Calculated properties

the calcium zinc phosphide CaZn$_2$P$_2$ (P$\bar{3}$m1) was studied in r2SCAN, where its mass density equals 4.07 g/cc.
Within r2SCAN, the iron beryllium silicide Fe$_2$BeSi (P4/mmm) is found to have a ΔH$_f$ of -0.11 eV atom⁻¹.
Sr$_2$GaSbO$_6$ (R3) was studied in a calculation of effective masses (r²SCAN on HSE06's structure, without spin-orbit coupling), where its average effective mass of holes equals 4.25 mₑ, its electron DOS mass equals 0.40 mₑ, its m*$_e$ along the lightest axis equals 0.37 mₑ, its largest principal value of the conduction-band effective mass tensor equals 0.50 mₑ, its energy separation to the next conduction band at the CBM equals 3.21 eV and its valence-band DOS effective mass equals 15.40 mₑ.
PdSe2 (Pa-3) was studied in r²SCAN+rVV10, for the best-conducting or the mean polarisation, where its energy of the lowest-lying plasmon mode for the most conducting or the mean polarization equals 20.10 eV.